[PBE0@PBE] diaspore (HAlO₂), (0 1 0) surface, 5.7 Å thick: theoretical smallest direct gap = 6.968 eV
[r²SCAN] antifluorite dilithium sulfide, neutral missing Li atom (VLi), S-rich environment, 48 atoms per supercell: formation energy = 1.40 eV
[PBEsol] Ga2Al2P3Cl3 (space group C2), (100) surface, 20.5 Å film: mean distance to the nearest neighbour = 2.350 Å, distance between the film's outermost nuclei = 19.18 Å, shortest distance between two atoms = 2.275 Å
[GFN1-xTB (tight binding)] ordered Si₀.₃₇₅Ge₀.₆₂₅ (space group P4̄3m, No. 215): highest zone-centre vibration of the computed cell = 326.7 cm⁻¹, energy of mixing from Ge and Si in the Fd-3m structure = -46.92 meV/atom
[r²SCAN] SiO₂ (silicon(IV) oxide) (space group Pna2₁, No. 33), (0 1 0) surface, 7.1 Å thick: electron affinity = 3.91 eV [expt.: SiO2 (phase not stated): electron affinity = 0.9 eV]
[r²SCAN] Hg₃ZnSe₂Te₂ (space group P1, No. 1), neutral missing Hg atom (VHg) (next to 1 Se and 3 Te), 32-atom supercell, referenced to the pure elements: formation energy = 1.61 eV
[PBEsol] Se (elemental selenium) (space group P3₁21, No. 152), neutral single vacancy (VSe), 27-atom supercell, referenced to the pure elements: formation energy = 1.34 eV
[PBEsol] Cs₃SnPb₂I₉ (space group P3̄m1, No. 164): formation energy = -1.15 eV per atom